gas-phase dissociative electron attachment e⁻ + SiH2(NMe2)2 → SiH2(NMe2)⁻ + NMe2; ωB97M-V//ωB97X-D3(BJ) (remark: not checked against measurements); minimum energy thermochemically required for the reaction at 0 K: 2.82 eV
Ta/N co-substituted polar orthorhombic HfO$_2$, Ta at 6.25% of the cation sublattice and N at 3.12% of the anion sublattice, stress-free, one quasi-random Hf30Ta2O62N2 cell, uniform polarization reversal with the polar and spacer layers swapping roles; r2SCAN meta-GGA (remark: the same calculation in r2SCAN+rVV10 missed its lab check; real films switch at far lower fields); intrinsic switching field from the maximum slope of the energy path, forward: 19.8 MV/cm; intrinsic E$_c$ from the steepest slope of the path (backward): 16.5 MV/cm
gas-phase dissociation HfMe3⁺ → HfMe2 + CH3⁺; ωB97M-V//ωB97X-D3(BJ) (remark: not checked against measurements; the spin-orbit correction may lower a closed shell slightly too much); D(0 K): 6.61 eV
layered hexagonal (held flat) GaN with Y on 33.3% of the cation sites, stress-free, one quasi-random Ga32Y16N48 cell; r²SCAN+rVV10; average volume per cation: 26.02 Å^3; axial ratio c/a: 1.358